Simulation summary

r²SCAN run on Sc3Au2Ga4(001) surface in C2/m, Ga termination above Sc finished: outward displacement of the outermost Ga atoms relative to the slab centre = 0.07 Å